Simulation summary

Experimentally, Fe3O4 (magnetite) has a saturation moment per atom of 0.6 μB (extrapolated to 0 K). Calculations on Fe3O4 [Imma] with r2SCAN+U+rVV10 yield a net magnetization of 0.57 μB per atom.

With r2SCAN+D4, we obtain for (NS2Cl2)(BCl4) [Cm] a net magnetization of 0.00 μB per atom.

With r2SCAN meta-GGA, we obtain for GaWFe2 [Fm-3m] a net magnetization of 0.00 μB per atom.

Calculations on CrOF [Pmn2_1] with r2SCAN+U yield a net magnetization of 0.00 μB per atom.

With DFT (PBE), we obtain for Rb3Ag3As2 [R-3m] a net magnetization of 0.00 μB per atom.

With r2SCAN+rVV10, we obtain for V6SeS11 [P31m] (remark: the magnetic order is undecided) a net magnetization of 0.33 μB per atom.

With r2SCAN meta-GGA, we obtain for B1 PbS a net magnetization of 0.00 μB per atom.

Calculations on MgZnGe2P4 [I-4] with r2SCANh yield a net magnetization of 0.00 μB per atom.

Calculations on NiBaC2 [I-4m2] with r2SCAN meta-GGA yield a net magnetization of 0.00 μB per atom.

Calculations on K7As3 [R-3m] with HSE06 hybrid DFT yield a net magnetization of 0.00 μB per atom.

Calculations on BiNa3O4 [P2/c] with DFT (PBE) yield a net magnetization of 0.00 μB per atom.

With r2SCAN meta-GGA, we obtain for Zr5In3Ga [P63/mcm] a net magnetization of 0.00 μB per atom.

Calculations on Mo2BaGe2 [I4/mmm] with r2SCAN meta-GGA yield a net magnetization of 0.00 μB per atom.

Calculations on hexagonal CuS with r2SCAN meta-GGA yield a net magnetization of 0.00 μB per atom.

With r2SCAN meta-GGA, we obtain for PdRbBr3 [Pm-3m] a net magnetization of 0.00 μB per atom.

With r2SCAN meta-GGA, we obtain for ZnKRbBr4 [Cmcm] a net magnetization of 0.00 μB per atom.

With r2SCAN meta-GGA, we obtain for Ta3Eu2RbO10 [P4/mmm] (remark: the magnetic order is undecided) a net magnetization of 0.00 μB per atom.

With r2SCAN meta-GGA, we obtain for Ru2RbO6 [Fd-3m] a net magnetization of 0.00 μB per atom.

With r2SCAN+U, we obtain for CrAsO4 [Cmcm] a net magnetization of 0.00 μB per atom.

Calculations on BaP2 [C222_1] with r2SCAN+rVV10 yield a net magnetization of 0.00 μB per atom.

With r2SCAN meta-GGA, we obtain for ZrU2Se3S3 [P-62m] a net magnetization of 0.44 μB per atom.

Calculations on cinnabar HgTe [P3121] with r2SCAN+rVV10 yield a net magnetization of 0.00 μB per atom.

Calculations on Ba2Mg14Al3 [R-3m] with r2SCAN meta-GGA yield a net magnetization of 0.00 μB per atom.

With r2SCAN+U, we obtain for Fe2TeO6 [P42/mnm] a net magnetization of 0.00 μB per atom.

Calculations on Fe2SrO4 [Cm] with r2SCAN+U yield a net magnetization of 0.00 μB per atom.

Calculations on SeSCl2 [R3] with r2SCAN+D4 yield a net magnetization of 0.00 μB per atom.

Calculations on KIBr2 [Pa-3] with r2SCAN meta-GGA yield a net magnetization of 0.00 μB per atom.

Calculations on CuZn2GaSe4 [Pmn21] with r2SCAN+rVV10 yield a net magnetization of 0.00 μB per atom.

Calculations on RbCoCl4 [I41/a] with r2SCAN+U (remark: the magnetic order is undecided) yield a net magnetization of 0.00 μB per atom.

With DFT (PBE), we obtain for Ni2Ce [Imma] a net magnetization of 0.00 μB per atom.

With r2SCAN meta-GGA, we obtain for BaSiB2O6 [R-3c] a net magnetization of 0.00 μB per atom.

Calculations on SnTl2Te5 [I4/mcm] with r2SCAN meta-GGA yield a net magnetization of 0.00 μB per atom.